MgCu2-type YbNi$_2$ | DFT (r2SCAN) (remark: metallic, and in good metals electrons carry most of the heat) | bulk-to-shear modulus ratio 2.23 | longitudinal sound velocity v$_L$ 4.16 km s⁻¹ | transverse elastic wave velocity v$_t$ 2.21 km s⁻¹ | average speed of sound 2.47 km s⁻¹ | Debye temp. 300 K | glass limit of κ$_{lat}$ 0.80 W m-1 K-1
intermetallic Ti$_3$Ir$_2$Pt in Cmmm | DFT (r2SCAN) (remark: metallic, and in good metals electrons carry most of the heat) | bulk-to-shear modulus ratio 2.61 | longitudinal sound velocity v$_L$ 5.14 km s⁻¹ | transverse elastic wave velocity v$_t$ 2.59 km s⁻¹ | average speed of sound 2.91 km s⁻¹ | Debye temp. 351 K | glass limit of κ$_{lat}$ 0.94 W m-1 K-1
lithium tantalum oxide (Li$_4$TaO$_5$) in I4/m | DFT (r2SCAN) (remark: metallic, and in good metals electrons carry most of the heat) | bulk-to-shear modulus ratio 1.39 | longitudinal sound velocity v$_L$ 5.82 km s⁻¹ | transverse elastic wave velocity v$_t$ 3.53 km s⁻¹ | average speed of sound 3.90 km s⁻¹ | Debye temp. 558 K | glass limit of κ$_{lat}$ 1.7 W m-1 K-1
PbFCl-type strontium fluoride chloride | DFT (r2SCAN) | bulk-to-shear modulus ratio 1.97 | longitudinal sound velocity v$_L$ 4.79 km s⁻¹ | transverse elastic wave velocity v$_t$ 2.64 km s⁻¹ | average speed of sound 2.94 km s⁻¹ | Debye temp. 323 K | glass limit of κ$_{lat}$ 0.77 W m-1 K-1
Y3Ag2Ga in P-3m1 | DFT (r2SCAN) (remark: metallic, and in good metals electrons carry most of the heat) | bulk-to-shear modulus ratio 2.42 | longitudinal sound velocity v$_L$ 4.14 km s⁻¹ | transverse elastic wave velocity v$_t$ 2.14 km s⁻¹ | average speed of sound 2.39 km s⁻¹ | Debye temp. 249 K | glass limit of κ$_{lat}$ 0.57 W m-1 K-1
La2Au4InGe3 in P-4m2 | DFT (r2SCAN) (remark: metallic, and in good metals electrons carry most of the heat) | bulk-to-shear modulus ratio 2.87 | longitudinal sound velocity v$_L$ 3.61 km s⁻¹ | transverse elastic wave velocity v$_t$ 1.76 km s⁻¹ | average speed of sound 1.98 km s⁻¹ | Debye temp. 211 K | glass limit of κ$_{lat}$ 0.51 W m-1 K-1
intermetallic Mn$_2$CuGa$_4$ in I4/mmm | DFT (r2SCAN) (remark: metallic, and in good metals electrons carry most of the heat) | bulk-to-shear modulus ratio 3.26 | longitudinal sound velocity v$_L$ 4.28 km s⁻¹ | transverse elastic wave velocity v$_t$ 2.00 km s⁻¹ | average speed of sound 2.25 km s⁻¹ | Debye temp. 271 K | glass limit of κ$_{lat}$ 0.76 W m-1 K-1
strontium gold antimonide (Sr$_2$AuSb) in Fm$\bar{3}$m | r2SCAN+rVV10 | bulk-to-shear modulus ratio 1.67 | longitudinal sound velocity v$_L$ 3.36 km s⁻¹ | transverse elastic wave velocity v$_t$ 1.94 km s⁻¹ | average speed of sound 2.16 km s⁻¹ | Debye temp. 206 K | glass limit of κ$_{lat}$ 0.42 W m-1 K-1